First-principles data

HSE06 hybrid DFT run on NbS [P3m1], Zn substituting for Nb, 1 in 18 (remark: doubtful: it includes the strain energy of another functional's geometry) finished: substitutional energy = 1.71 eV
HSE06 hybrid DFT run on Y7Co2Te2 [Imm2], S substituting for Te (8-fold site), 1 in 6 finished: substitutional energy = -0.51 eV
r2SCAN meta-GGA run on post-titanite CaGe₂O₅, C_O defect (site 3 of 4), 1/20 substitution finished: substitutional energy = 7.08 eV
SevenNet-0 (machine-learned potential) run on Ge2SnF8 [C2/m], O substituting for F (site 3 of 3), 1 in 24 (remark: doubtful: it includes the strain energy of another functional's geometry) finished: substitutional energy = 2.11 eV
WC run on AlCuNiZn [No. 99], Pb_Al defect, 1/8 substitution (remark: doubtful: it includes the strain energy of another functional's geometry) finished: substitutional energy = 2.99 eV
HSE06 hybrid DFT run on Ir₂Ti [No. 12], Pt_Ir defect (next to 7 Ir and 5 Ti), 1/24 substitution finished: substitutional energy = -0.28 eV
DFT (PBEsol) run on Al₂GaInO₆ [No. 160], Zn_Ga defect, 1/4 substitution finished: substitutional energy = 2.83 eV
DFT (PBEsol) run on InNTi₄ [No. 11], Cd_In defect, 1/4 substitution finished: substitutional energy = 0.53 eV
HSE06 hybrid DFT run on N₂TaY [No. 194], Lu_Y defect, 1/8 substitution (remark: doubtful: it includes the strain energy of another functional's geometry) finished: substitutional energy = -0.17 eV
r2SCAN meta-GGA run on Mg₃S₅Te₃Zn₅ [No. 156], Sb_Zn defect (site 5 of 5), 1/15 substitution finished: substitutional energy = 2.76 eV
DFT (PBEsol) run on NbSbTa₂ [No. 131], Mo_Nb defect, 1/8 substitution finished: substitutional energy = 0.27 eV
DFT-LDA run on perovskite F₃KNi, Sr_K defect, 1/6 substitution (remark: doubtful: it includes the strain energy of another functional's geometry) finished: substitutional energy = -2.16 eV
rVV10 run on SnTe₂ [No. 186], I_Te defect (site 1 of 2), 1/16 substitution (remark: doubtful: it relaxed to a cell whose proportions differ from the given one's by over 8%) finished: substitutional energy = -0.91 eV
r2SCAN+D3(BJ) run on beta-As₂Te₃ [No. 166], B_Te defect (6-fold site), 1/21 substitution finished: substitutional energy = 2.53 eV
r2SCAN meta-GGA run on Hf₆N₇Zr [No. 12], C_N defect (site 3 of 4), 1/21 substitution (remark: doubtful) finished: substitutional energy = 0.94 eV
r2SCAN+SOC run on Cr3Si-type PtTi₃, In_Ti defect, 1/24 substitution finished: substitutional energy = 0.53 eV
HSE06 hybrid DFT run on AgGaZn₂ [No. 123], Al_Zn defect, 1/16 substitution finished: substitutional energy = 0.19 eV
DFT (PBEsol) run on Bi₃MnRh [No. 12], Zn_Mn defect (10-fold site), 1/6 substitution finished: substitutional energy = -0.96 eV
PET-OMAD-S (machine-learned potential) run on SnPtGe [F-43m], Bi substituting for Ge, 1 in 8 finished: substitutional energy = 0.45 eV
AM05 run on MoSi2-type AlAu₂ [No. 139], Zn_Al defect, 1/16 substitution (remark: doubtful: it includes the strain energy of another functional's geometry) finished: substitutional energy = 0.56 eV
PET-OMat-S (machine-learned potential) run on BeS₄Zn₃ [No. 215], Al_Zn defect, 1/12 substitution finished: substitutional energy = 0.18 eV
HSE06 hybrid DFT run on Al₇As₂P₅ [No. 8], Cd_Al defect (site 6 of 7), 1/21 substitution (remark: doubtful: it includes the strain energy of another functional's geometry) finished: substitutional energy = 2.45 eV
PET-OMAD-S (machine-learned potential) run on AsGa₃PSb [No. 6], Cd_Ga defect (site 6 of 6), 1/12 substitution finished: substitutional energy = 0.77 eV
HSE06 hybrid DFT run on Ge₄Ni₃PtSr₂ [No. 21], Zn_Ni defect (4-fold site), 1/9 substitution finished: substitutional energy = 0.11 eV